DFT results

According to HSE06 (relaxed in HSE06), a doubly H-occupied O vacancy in amorphous indium gallium oxide (In/Ga = 1/1) (Fermi level at the conduction band minimum (CBM), statistics over 7 possible electron trap sites) (remark: a learned potential made the glass; not checked against measurements) has a fraction of sites with stable charge state +2 of 100 %.
According to rev-vdW-DF2, detachment of CH3C(O)CHC(CH2)O from the Co adatom of Co(CH3C(O)CHC(CH2)O)* on Co(0001), with CH3C(O)CHC(CH2)O remaining on the surface (remark: this method puts whole depositions too far uphill) has a surface reaction energy ΔE, each adsorbate in its own cell of 0.38 eV.
According to r²SCAN on r²SCAN+rVV10 geometries, an N atom (bonded to 3 C; one of 2 alike) of intact adsorbed 1,3-dimethylimidazol-2-ylidene on bare Cu(111) surface (adsorbed at a surface density of 1.14 × 10¹⁴ per cm²) has a ground-state Bader charge of N of -1.33 e.
According to ωB97M-V//r²SCAN+rVV10, the etch step (*Ge)(*Si)(*SiH)SiF + HF(g) + H2O(g) → (*Si)(*SiH)SiF2 + *GeH + H2O(g) (HF breaking the Si-Ge back bond, with H2O as the proton's relay; Ge in place of one of the site's Si neighbours) on Si(100)-(2×1) slab fully H-capped at the dimers, one H per dimer atom (periodic surface cell, 1.18 nm² in area) (remark: r2SCAN+rVV10 missed its lab check on barriers; a higher saddle may lie on the way; the saddle covers only a later part of the step) has an intrinsic activation energy (relative to the adsorbed reactant) of 1.28 eV and a TS energy relative to separated reactants of 0.42 eV.